Within r2SCAN with HSE06 band edges, a Cu-site vacancy (V$_\text{Cu}$) in CuAl$_3$As$_2$Se$_2$ (P$\bar{4}$m2, #115) (in the growth that favours it most) is found to have a formation energy with Fermi level in mid gap of 0.03 eV.

a (0 0 1)-oriented ZrP$_2$S$_8$ surface (P$\bar{4}$n2, #118) (outermost layer S, subsurface a half layer of S, P and S) was studied in r2SCAN+rVV10, where its surface energy equals 0.27 J/m².

a (0 1 1)-oriented Sr$_2$VO$_4$Cl surface (Pbcm, #57) (outermost layer O, subsurface Cl, from the bulk band edges) was studied in HSE, where its electron affinity equals 2.31 eV.

Within r2SCAN with HSE06 band edges, Li on Zn's site in Mg2CdZnS4 (I-42m) is found to have a zero phonon line (electron capture at charge 0) of 2.64 eV, a relaxation energy (electron capture at charge 0) of 0.75 eV, a mean phonon energy (electron capture at charge 0) of 29 meV, a lower bound on the Huang Rhys factor (electron capture at charge 0) of 26.4, a classical barrier to nonradiative capture (electron capture at charge 0) of 1.18 eV and an emission peak if radiative (electron capture at charge 0) of 1.88 eV.

Within r²SCAN, an UPd2Ge2(101) slab (I4/mmm) (terminated by a half-occupied layer of U, with Pd beneath) is found to have a work function of 3.50 eV.

A configurationally random alloy of Ce$_{0.25}$Zr$_{0.75}$O$_2$ (P2$_1$/c, #14) was studied in HSE, where its calculated band gap equals 3.74 eV.

A N-site vacancy (V$_\text{N}$) in CdCON$_2$H$_4$Cl$_2$ (P$\bar{1}$, #2) (site 2i at 0.23 0.84 0.42) was studied in r2SCAN+rVV10 with HSE06 band edges (remark: further charges may be stable), where its zero phonon line (hole capture at charge 0) equals 3.66 eV, its relaxation energy (hole capture at charge 0) equals 1.51 eV, its mean phonon energy (hole capture at charge 0) equals 37 meV, its lower bound on the Huang Rhys factor (hole capture at charge 0) equals 40.5, its classical barrier to nonradiative capture (hole capture at charge 0) equals 0.76 eV and its emission peak if radiative (hole capture at charge 0) equals 2.15 eV.

The (010) surface of K2Nd(NO3)5·2H2O (Fdd2) (ending in H (out of KOH) over H, O, KO (out of KOH), N, 2 O, O, O, O, O, N, NdNO, N, O, O, O, O, 2 O, N, KOH, H, O, O, H, KOH and N, from the bulk band edges) was studied in HSE (remark: 4f levels left out), where its electron affinity equals 1.53 eV.

Within HSE, Se on Zn's site in MgZnSe2 (I-42d) (remark: further charges may be stable) is found to have a transition level above valence band (+2/+1) of 0.34 eV, a transition level below conduction band (+2/+1) of 2.72 eV, a transition level above valence band (+1/0) of 0.73 eV, a transition level below conduction band (+1/0) of 2.33 eV, a transition level above valence band (0/-2) of 2.10 eV and a transition level below conduction band (0/-2) of 0.96 eV.

Within HSE, a (1 1 0)-oriented BaLa$_2$PtO$_5$ surface (P4/mbm, #127) (outermost layer La, subsurface a half layer of Ba$_2$O$_2$ and 2 O, from the bulk band edges) (remark: The ionisation energy lies outside the usual range, so it may be wrong) is found to have an ionization potential of 2.17 eV.

a (0001)-oriented hexagonal erbium(III) hydride surface (outermost layer 3 H, subsurface H) was studied in r²SCAN, where its outer atoms move out from slab middle (H) equals 0.01 Å.

The (001) surface of Pt2CuIn (P4/mmm) (ending in 2 Pt over CuIn) was studied in r²SCAN, where its work function equals 5.49 eV.

Within HSE, a (10$\bar{1}$4)-oriented TlTmS$_2$ surface (R$\bar{3}$m, #166) (outermost layer S, subsurface TlTm, from the bulk band edges) (remark: 4f levels left out) is found to have an electron affinity of 2.62 eV.

a (1 1 0)-oriented K$_2$NaInSb$_2$ surface (Cmce, #64) (outermost layer K, subsurface Sb and Na, from the bulk band edges) was studied in r2SCAN+rVV10, where its ionization potential equals 3.78 eV.

Al$_4$GeO$_8$ (C2/m, #12) was studied in r2SCAN with HSE06 band edges (remark: only lower bounds), where its p type limit above valence band equals 1.79 eV.

The (31-40) surface of Ba3InCl3F6 (P63/m) (ending in 2 Cl over BaCl (out of BaClF6), 2 F (out of BaClF6), Ba, Ba, In, 2 Cl, BaClF4 (out of BaClF6), 6 F (out of BaClF6) and Ba, from the bulk band edges) was studied in r²SCAN, where its electron affinity equals 2.08 eV.